{"formula": "CoLu6Br10", "sg": "No. 2", "xc": "r2SCAN+rVV10", "E_form [eV per atom]": -1.67}